DFT results

1. LiAg6Cd (P4/mmm): AM05 (remark: without LO-TO splitting) highest zone-center phonon frequency 357 cm-1